Simulation summary

Q: What does scalar-relativistic LDA give for an isolated pair of neutral Mn and La atoms (lowest electronic state found, spin-unrestricted) (remark: unlike r2SCAN's)?
A: The N_α − N_β at R = 0.4 Å is 2 and the N_α − N_β at R = 1.6 Å is 0.00.

Task: estimate the scalar-relativistic r²SCAN result for the isolated neutral In–Sb diatomic system (spin-polarized (unrestricted), lowest state found) (remark: spin-contaminated, so the true ground state's may differ).
Answer: N_α − N_β at R = 0.9 Å 0.00